Computed values

- wurtzite CdSe in P63mc, interstitial Ni: r2SCAN+rVV10 with HSE06 band edges (remark: a lower state may be missing; spin-orbit coupling matters here, and is left out; less sure for a partly filled d or f shell) trap level E_t − E_v (+1/0) 1.53 eV, trap depth E_c − E_t (+1/0) 0.05 eV
- Ta adatom on a free-standing 1H-WS₂ monolayer containing a single top-layer S vacancy: HSE06+rVV10 on r2SCAN+rVV10 geometries (remark: not checked against measurements; from below, a trap on the path costs more to leave) energy barrier for penetration through the sheet from above, measured from the landing site 4.36 eV, energy barrier for penetration through the sheet from below, measured from the landing site 0.83 eV
- *SiH₂Cl → *SiH₂ + *Cl over Ru(0001): optB88-vdW//rev-vdW-DF2 (remark: not checked against measurements) surface reaction energy ΔE, each adsorbate in its own cell -0.55 eV
- rock-salt MgO with 2 Be for Mg in 16 formula units, one quasi-random cell, (111) film at +1% biaxial strain, space group P1, pseudocubic axes a ≤ b ≤ c, single domain at 0 K and fixed strain: r2SCAN+rVV10 with PBEsol's Born charges and ε∞ (remark: this method missed its lab check; r2SCAN+rVV10 misses the rise in permittivity seen in real (Be,Mg)O films) average static dielectric constant 9.97, static relative permittivity along the film normal 9.77, a-axis static dielectric constant 9.66, b-axis static k value 9.69, static permittivity parallel to the c axis 10.6
- gas-phase reaction Hf(CH3O)(MeCp)2(CH3) + Si(NH2)4 → Hf(NHSi(NH2)3)(MeCp)2(CH3) + CH3OH, second reactant: a molecular model of an amino group; surface modeled: silicon nitride: transition-state theory with Eckart tunneling on r2SCAN-D4//ωB97X-D3(BJ) (remark: not checked against measurements) log10 of the high-pressure-limit rate constant (cm³ molecule⁻¹ s⁻¹) at 100 °C -25.3, log10 of the high-pressure-limit rate constant (cm³ molecule⁻¹ s⁻¹) at 200 °C -23.5, log10 of the high-pressure-limit rate constant (cm³ molecule⁻¹ s⁻¹) at 300 °C -22.2, log10 of the high-pressure-limit rate constant (cm³ molecule⁻¹ s⁻¹) at 400 °C -21.4
- thermal Ir ALD on Ir(111) using Ir(EtCp)(CO)2 followed by CH₃CH₂I and then H₂, doses: 10 Pa for 2 s then 100 Pa for 10 s then 100 Pa for 10 s, with 5 s purges: a mean-field microkinetic model on RPBE//rev-vdW-DF2 (worse than guessing on published processes) (remark: this model missed its lab check; the precursor already loosens a ligand as it lands; the model has no sink for the precursor's carbon, so any that stays limits growth; no growth of Ir; that may be false, as this functional puts deposition too far uphill) net GPC (Ir, 200 °C) 0.00 atoms/nm²
- corundum-type gallium sesquioxide, Pb at the Ga position (PbGa): HSE (remark: spin-orbit coupling matters here, and is left out; the host's gap may be too narrow; this method missed its lab check) trap level E_t − E_v (+1/−1) 3.59 eV, trap depth E_c − E_t (+1/−1) 1.05 eV
- Si (elemental silicon), pair made of a substitutional B impurity and a substitutional Au impurity (BSi–AuSi), charge +1, spin 1/2, about C3v symmetry, nucleus: B with 3 Si at 2.06 Å and 1 Au at 2.23 Å, part of the defect and with the most spin: DD-PBE0 on HSE06 geometries (remark: sensitive to the k-mesh) isotropic component of the boron-11 hyperfine interaction 18.1 MHz, ¹¹B anisotropic hyperfine constant b (A∥ = a + 2b) 15.0 MHz, boron-11 quadrupole coupling constant (QCC) 0.61 MHz, net unpaired spin inside the atomic Voronoi polyhedron 0.244 electrons
- gaseous GeH2F2, name: difluorogermane: binary-encounter-Bethe (BEB) theory on Hartree-Fock orbitals with an ωB97M-V threshold (remark: not checked against measurements) electron-impact TICS at 200 eV 4.53 Å², electron-impact TICS at 500 eV 2.88 Å², electron-impact TICS at 1000 eV 1.81 Å²
- β-Ga2O3 (C2/m) with Br on 2.78% of the O sites (1.6×10²¹ cm⁻³), periodic array of neutral dopants, site beside 3 Ga (1 of them tetrahedral), at the undoped r2SCAN lattice, no spin-orbit coupling: HSE06 on r2SCAN geometries (remark: not checked against measurements) calculated undoped host band gap 4.149 eV
- pristine Mo(110), reaction Ru(tmm)(CO)3 → Ru(tmm)(CO)3* (between the inhibitors; Ru(tmm)(CO)3 = tricarbonyl(trimethylenemethane)ruthenium) at a full inhibitor layer of (dimethylamino)trimethylsilane (bound by SiMe3(NMe2) → SiC5H14N* + ½ H2; 2.0 per nm²), supercell area of 1.54 nm²: rev-vdW-DF2//r2SCAN+rVV10 (remark: not checked against measurements; its electronic state is in doubt; the inhibitors move aside, over an unknown barrier; the top may be a constrained point on the way into the layer) energy barrier with respect to the adsorbed state 0.75 eV
- pristine W(110), reaction Hf(MeCp)2Me(OMe) → C14H19HfO* + H* (by C-H scission; Hf(MeCp)2Me(OMe) = methoxo(methyl)bis(methylcyclopentadienyl)hafnium) at a full inhibitor layer of 3-hexyne (bound by hexyne → C6H9* + ½ H2; 3.4 per nm²), less one molecule per cell,, 10 Pa gas pressure, 1.48 nm² cell: transition-state theory on optB88-vdW//r2SCAN+rVV10 (remark: not checked against measurements; an unconfirmed saddle; with estimated vibrations) Arrhenius parameter E_a for the rate constant from the adsorbed state at 250 °C 1.00 eV, log10 of the surface reaction rate constant relative to the adsorbed state, k in s⁻¹, T = 250 °C 1.1, log10 of the reverse rate constant in s⁻¹ at 250 °C 4.3, log10 of the reactive sticking coefficient at 250 °C -7.6
- wurtzite AlN(0001) sandwiched between short-circuited Ti(0001) electrodes, 8 cation planes thick, hcp Ti strained to fit the film, single domain: r2SCAN+rVV10 (remark: not checked against measurements; the electrode is strained by up to 5.9%; an interface reacted) out-of-plane zero-field polarization of the structure at the film center, relative to the layered hexagonal phase 138.0 μC cm⁻², electric displacement field at the center of the film 140.6 μC cm⁻², mid-film strain along the film normal, referenced to bulk with identical in-plane lattice constants 0.2 %
- dissociative attachment process e + HfH₂Cl₂ → Cl + HfH₂Cl⁻ in the gas phase: ωB97M-V//ωB97X-D3(BJ) (remark: not checked against measurements; spin-contaminated) reaction threshold energy from thermochemistry at 0 K 4.75 eV
- CHCCHCHCHC adsorption on Ru/Si-terminated CsCl-type RuSi(110): optB88-vdW//rev-vdW-DF2 (remark: the same calculation in rev-vdW-DF2 missed its lab check) energy of formation from CH₄(g) and H₂(g) 7.52 eV
- β-Si₃N₄(0001) surface with 6.0 NH₂ and 6.0 NH groups per nm², surface N atom (bonded to H and Si, and to Ir of the adsorbate; accepting an H bond from N; 0.2 Å above the adsorbate-free surface's top heavy atom) beside the adsorbed product of the step N-H* + Ir(acac)3 → N-Ir(acac)2* + Hacac, at a coverage of 0.67/nm²: r2SCAN on r2SCAN+rVV10 geometries (remark: the product may have lower forms) initial-state Bader charge of N (no core hole) -1.62 e, final-state partial charge on N from Bader analysis, including the charge of the core hole -1.37 e